Computed values

Q: What does r2SCAN+rVV10 give for K2UZr2Te6 in No. 12?
A: The states at Fermi level with spin-orbit coupling is 0.36 per eV per atom.